DFT-HSE06 predicts that orthorhombic NaSrSb (space group Pnma, No. 62) has a computed band gap of 1.7 eV.

r2SCAN with spin-orbit coupling predicts that tetragonal CsPb2Br5 (space group I4/mcm) has a spin splitting at the valence edge in r2SCAN of 0.000 meV, a Rashba coefficient of the valence edge in r2SCAN of 0.00 eV Å, a spin splitting at the conduction edge in r2SCAN of 0.000 meV, a Rashba coefficient of the conduction edge in r2SCAN of 0.00 eV Å and a valley splitting of the valence edge in r2SCAN of 0.000 meV.

r2SCAN+U predicts that monoclinic NaAgFe$_2$O$_4$ (space group P2$_1$, No. 4) has a net moment of 0.0 μB per atom.

DFT-r2SCAN predicts that orthorhombic SnO (space group Pbca, No. 61) has an electronic permittivity by r2SCAN of 6.38.

DFT-PBE predicts that tetragonal Sm$_2$Pt$_2$Pb (space group P4/mbm, No. 127) has a density of 12.46 g/cm³, an energy above competing phases of -21 meV/atom and a states at Fermi level of 0.51 per eV per atom.

DFT-r2SCAN predicts that trigonal Mn$_3$Ni$_2$PtSb$_3$ (space group P3m1, No. 156) has an energy of formation of -0.4 eV per atom.

DFT-r2SCAN predicts that orthorhombic SrCaMn$_2$O$_6$ (space group Pmn2$_1$, No. 31) has a net moment of 0.0 μB per atom.

DFT-r2SCAN predicts that CaAl2O4 (space group I-4) has a shear modulus of 33 GPa and a Young's modulus of 86 GPa.

r2SCAN0 predicts that monoclinic Li$_2$ZrO$_3$ has an energy of formation of -3.0 eV per atom. In the lab, Li2ZrO3 (C2/c) shows a formation enthalpy of -1760.2 kJ/mol, or -3.0405 eV/atom (298.15 K).

r2SCAN+rVV10 predicts that trigonal PtC$_6$Te$_2$ (space group P$\bar{3}$m1, No. 164) has an energy of formation of -0.1 eV per atom.

DFT-r2SCAN predicts that tetragonal KNa$_2$CoO$_4$ (space group I$\bar{4}$2m, No. 121) has a density of 2.97 g/cm³ and a cohesive energy of 3.78 eV/atom.

DFT-r2SCAN gives PrNiTeO6 (space group P21/c) (remark: 4f moments left out; the magnetic order is undecided) a net moment of 0.0 μB per atom.